DFT results

amorphous oxide with a metal composition of In:Ga:Zn = 1:2:1, O atom (bonded to 1 In, 1 Ga and 1 Zn; to 1 In, 1 Ga and 2 Zn without the defect; 3.39 Å from the defect) at interstitial H (charge +1; as a hydroxyl; nearest metals Zn at 2.4 Å, In at 2.6 Å, In at 2.6 Å, Ga at 2.9 Å and Ga at 3.0 Å) by HSE06 on r2SCAN geometries (remark: such values missed their lab check; a learned potential made the glass) -> ¹⁷O quadrupolar coupling constant C_Q 5.44 MHz
low-density amorphous structure of InGaZnO₄ at 4.75 grams per cubic centimetre, O atom (bonded to 1 In and 2 Ga; 3.03 Å from the defect) at an O vacancy holding one H (charge -1; as H on metal; the missing O was bonded to 1 In and 2 Ga; nearest metals Ga at 1.6 Å, Ga at 1.8 Å, In at 2.3 Å, Zn at 3.2 Å and Zn at 3.2 Å) by LAK on r2SCAN geometries (remark: such values missed their lab check; a learned potential made the glass; metals trap two of the electrons, and in HSE06 such forms are almost never as stable as charge +1) -> ¹⁷O quadrupolar coupling constant C_Q 3.35 MHz
amorphous In-Ga-Zn oxide (In:Ga:Zn = 2:3:1), O atom (bonded to 1 In and 3 Ga; 3.71 Å from the defect) at interstitial H (charge -1; as H on metal; nearest metals Zn at 1.6 Å, Ga at 2.6 Å, Ga at 2.7 Å, Ga at 3.1 Å and Ga at 3.1 Å) by r2SCAN (remark: such values missed their lab check; a learned potential made the glass; usually not the lowest form at this charge; the sign means little, as η is near 1) -> ¹⁷O quadrupolar coupling constant C_Q 2.79 MHz, quadrupole asymmetry parameter η 0.98
amorphous oxide with a metal composition of In:Ga:Zn = 1:3:6, O atom (bonded to 1 Ga and 3 Zn; 3.02 Å from the defect) at an O vacancy (charge +2; the missing O was bonded to 2 Ga and 2 Zn; nearest metals Zn at 2.4 Å, Ga at 2.4 Å, Zn at 2.5 Å, Ga at 3.0 Å and Zn at 3.1 Å) by LAK on r2SCAN geometries (remark: such values missed their lab check; a learned potential made the glass) -> ¹⁷O quadrupolar coupling constant C_Q -2.89 MHz
amorphous oxide with a metal composition of In:Ga:Zn = 2:1:1, O atom (neighbours Ga at 1.90 Å (which has 5 O), In at 2.05 Å (4 O), In at 2.20 Å (5 O), In at 2.38 Å (7 O); 2.59 Å from the defect) at an O vacancy holding one H (charge +1; as H on metal; the missing O was bonded to 3 In and 1 Zn; nearest metals Zn at 1.9 Å, In at 2.2 Å, In at 2.4 Å, In at 2.6 Å and In at 3.5 Å) by HSE06 on r2SCAN geometries (remark: such values missed their lab check; a learned potential made the glass) -> ¹⁷O quadrupolar coupling constant C_Q 3.23 MHz, quadrupole asymmetry parameter η 0.42
amorphous In-Ga-Zn oxide (In:Ga:Zn = 5:1:3), O atom (of a hydroxyl; neighbours Zn at 1.91 Å (which has 4 O), Zn at 1.97 Å (4 O), Zn at 2.12 Å (5 O); H at 1.007 Å; 1.01 Å from the defect) at interstitial H (charge -1; as a hydroxyl; nearest metals Zn at 2.5 Å, Zn at 2.6 Å, Zn at 2.6 Å, In at 2.9 Å and In at 2.9 Å) by r2SCAN (remark: such values missed their lab check; a learned potential made the glass; metals trap two of the electrons, and in HSE06 such forms are almost never as stable as charge +1; includes a lasting rearrangement of the glass) -> ¹⁷O quadrupolar coupling constant C_Q -4.17 MHz, quadrupole asymmetry parameter η 0.40
amorphous In-Zn oxide (In:Zn = 1:2), O atom (bonded to 4 Zn; 3.59 Å from the defect) at an O vacancy holding one H (charge -1; as H on metal; the missing O was bonded to 1 In and 3 Zn; nearest metals In at 1.9 Å, Zn at 1.9 Å, Zn at 2.3 Å, Zn at 2.4 Å and Zn at 3.6 Å) by LAK on r2SCAN geometries (remark: such values missed their lab check; a learned potential made the glass; it may ionize in a larger cell; metals trap two of the electrons, and in HSE06 such forms are almost never as stable as charge +1) -> ¹⁷O quadrupolar coupling constant C_Q 2.12 MHz
amorphous oxide with a metal composition of In:Ga:Zn = 1:1:4, O atom (bonded to 1 In, 1 Ga and 1 Zn; 3.33 Å from the defect) at interstitial H (charge +1; as a hydroxyl; nearest metals Ga at 2.5 Å, Zn at 2.5 Å, Zn at 2.6 Å, Zn at 2.7 Å and In at 2.8 Å) by r2SCAN (remark: such values missed their lab check; a learned potential made the glass) -> ¹⁷O quadrupolar coupling constant C_Q 4.96 MHz, quadrupole asymmetry parameter η 0.30
amorphous oxide with a metal composition of In:Ga:Zn = 4:2:3, O atom (bonded to 1 In, 2 Ga and 1 Zn at 1.84 to 2.36 Å), quenched sample no. 1, free of defects by r2SCAN with semicore states (remark: such values missed their lab check; a learned potential made the glass; the sign means little, as η is near 1) -> ¹⁷O quadrupolar coupling constant C_Q 3.48 MHz
amorphous InZnO_x (In/Zn = 5/1), O atom (bonded to 3 In and 1 Zn; 3.09 Å from the defect) at an O vacancy holding two H (charge +2; as one H on metal and a hydroxyl; the missing O was bonded to 4 In and 1 Zn; nearest metals Zn at 2.0 Å, In at 2.3 Å, In at 2.6 Å, In at 2.7 Å and In at 2.8 Å) by r2SCAN (remark: such values missed their lab check; a learned potential made the glass) -> ¹⁷O quadrupolar coupling constant C_Q 2.81 MHz, quadrupole asymmetry parameter η 0.87
amorphous InGaO_x (In/Ga = 1/2), O atom (bonded to 2 In and 2 Ga at 1.96 to 2.18 Å), quenched sample no. 1, free of defects by LAK on r2SCAN geometries (remark: such values missed their lab check; a learned potential made the glass) -> ¹⁷O quadrupolar coupling constant C_Q -3.27 MHz
amorphous oxide with a metal composition of In:Ga:Zn = 4:1:1, O atom (bonded to 3 In and 1 Zn at 2.10 to 2.15 Å), quenched sample no. 1, free of defects by r2SCAN (remark: such values missed their lab check; a learned potential made the glass) -> ¹⁷O quadrupolar coupling constant C_Q 2.28 MHz, quadrupole asymmetry parameter η 0.57
amorphous oxide with a metal composition of In:Ga:Zn = 5:1:6, O atom (neighbours Ga at 1.98 Å (which has 4 O), Zn at 2.05 Å (4 O), In at 2.16 Å (5 O), In at 2.18 Å (5 O); 2.38 Å from the defect) at an O vacancy holding one H (charge +1; as H on metal; the missing O was bonded to 1 In, 1 Ga and 2 Zn; nearest metals Ga at 1.8 Å, Zn at 2.0 Å, In at 2.1 Å, Zn at 2.7 Å and Zn at 3.0 Å) by LAK on r2SCAN geometries (remark: such values missed their lab check; a learned potential made the glass) -> ¹⁷O quadrupolar coupling constant C_Q -1.59 MHz, quadrupole asymmetry parameter η 0.67
amorphous oxide with a metal composition of In:Ga:Zn = 10:1:1, O atom (bonded to 3 In and 1 Zn; 3.45 Å from the defect) at an O vacancy (charge 0; the missing O was bonded to 4 In; nearest metals In at 1.7 Å, In at 2.3 Å, In at 2.6 Å, In at 2.7 Å and Ga at 3.4 Å) by LAK on r2SCAN geometries (remark: such values missed their lab check; a learned potential made the glass; it may ionize in a larger cell) -> ¹⁷O quadrupolar coupling constant C_Q 3.56 MHz
amorphous oxide with a metal composition of In:Ga:Zn = 1:3:2, O atom (neighbours Ga at 1.89 Å (which has 4 O), Zn at 1.97 Å (4 O), Ga at 2.01 Å (5 O), In at 2.23 Å (5 O); 3.13 Å from the defect) at an O vacancy (charge +2; the missing O was bonded to 2 In and 1 Zn; nearest metals In at 2.2 Å, In at 2.5 Å, Zn at 2.7 Å, Ga at 3.4 Å and Ga at 3.5 Å) by HSE06 on r2SCAN geometries (remark: such values missed their lab check; a learned potential made the glass; includes a lasting rearrangement of the glass) -> ¹⁷O quadrupolar coupling constant C_Q -1.90 MHz, quadrupole asymmetry parameter η 0.68
amorphous In-Ga-Zn oxide (In:Ga:Zn = 3:2:1), O atom (bonded to 1 In, 1 Ga and 2 Zn at 1.94 to 2.17 Å), defect-free, quenched sample 1 by LAK on r2SCAN geometries (remark: such values missed their lab check; a learned potential made the glass; the sign means little, as η is near 1) -> ¹⁷O quadrupolar coupling constant C_Q 3.32 MHz
amorphous oxide with a metal composition of In:Ga:Zn = 1:1:2, O atom (bonded to 2 In and 2 Zn; 3.86 Å from the defect) at an O vacancy (charge 0; the missing O was bonded to 2 In and 1 Ga; nearest metals In at 2.0 Å, In at 2.4 Å, Ga at 2.6 Å, Zn at 3.1 Å and In at 3.8 Å) by r2SCAN (remark: such values missed their lab check; a learned potential made the glass) -> ¹⁷O quadrupolar coupling constant C_Q 3.10 MHz, quadrupole asymmetry parameter η 0.85
amorphous In-Zn oxide (In:Zn = 1:5), O atom (bonded to 4 Zn; 3.00 Å from the defect) at an O vacancy holding one H (charge +1; as H on metal; the missing O was bonded to 1 In and 4 Zn; nearest metals Zn at 1.8 Å, Zn at 2.2 Å, In at 2.2 Å, Zn at 2.6 Å and Zn at 2.7 Å) by HSE06 on r2SCAN geometries (remark: such values missed their lab check; a learned potential made the glass) -> ¹⁷O quadrupolar coupling constant C_Q 3.34 MHz
amorphous oxide with a metal composition of In:Ga:Zn = 2:2:1, O atom (bonded to 1 In, 1 Ga and 2 Zn at 1.90 to 2.26 Å), quenched sample no. 1, free of defects by LAK on r2SCAN geometries (remark: such values missed their lab check; a learned potential made the glass; the sign means little, as η is near 1) -> ¹⁷O quadrupolar coupling constant C_Q -2.18 MHz
amorphous InGaO_x (In/Ga = 1/1), O atom (bonded to 1 In and 3 Ga at 1.89 to 2.20 Å), quenched sample no. 3, free of defects by LAK on r2SCAN geometries (remark: such values missed their lab check; a learned potential made the glass; the sign means little, as η is near 1) -> ¹⁷O quadrupolar coupling constant C_Q -2.03 MHz
amorphous GaZnO_x (Ga/Zn = 1/1), O atom (bonded to 1 Ga and 2 Zn; 2.64 Å from the defect) at an O vacancy (charge 0; the missing O was bonded to 2 Ga and 1 Zn; nearest metals Ga at 1.4 Å, Zn at 1.8 Å, Ga at 2.1 Å, Ga at 3.3 Å and Zn at 3.3 Å) by LAK on r2SCAN geometries (remark: such values missed their lab check; a learned potential made the glass) -> ¹⁷O quadrupolar coupling constant C_Q 4.30 MHz
amorphous In2O3, O atom (bonded to 4 In; 2.45 Å from the defect) at interstitial H (charge -1; as H on metal; nearest metals In at 1.8 Å, In at 2.3 Å, In at 2.5 Å, In at 2.5 Å and In at 3.2 Å) by r2SCAN (remark: such values missed their lab check; a learned potential made the glass; usually not the lowest form at this charge) -> ¹⁷O quadrupolar coupling constant C_Q 1.96 MHz, quadrupole asymmetry parameter η 0.81
amorphous In-Zn oxide (In:Zn = 1:3), O atom (bonded to 4 Zn; 2.87 Å from the defect) at interstitial H (charge +1; as a hydroxyl; nearest metals Zn at 2.3 Å, Zn at 2.4 Å, Zn at 2.5 Å, Zn at 2.6 Å and Zn at 2.7 Å) by r2SCAN (remark: such values missed their lab check; a learned potential made the glass) -> ¹⁷O quadrupolar coupling constant C_Q 1.46 MHz, quadrupole asymmetry parameter η 0.79
amorphous In-Ga-Zn oxide (In:Ga:Zn = 2:1:2), O atom (bonded to 3 In and 1 Ga at 1.90 to 2.24 Å), defect-free, quenched sample 3 by LAK on r2SCAN geometries (remark: such values missed their lab check; a learned potential made the glass) -> ¹⁷O quadrupolar coupling constant C_Q -1.78 MHz
amorphous GaZnO_x (Ga/Zn = 1/2), O atom (bonded to 1 Ga and 3 Zn; 3.30 Å from the defect) at an O vacancy (charge +2; the missing O was bonded to 4 Zn; nearest metals Zn at 2.2 Å, Zn at 2.6 Å, Zn at 3.0 Å, Ga at 3.1 Å and Zn at 3.2 Å) by r2SCAN (remark: such values missed their lab check; a learned potential made the glass) -> ¹⁷O quadrupolar coupling constant C_Q -2.09 MHz, quadrupole asymmetry parameter η 0.68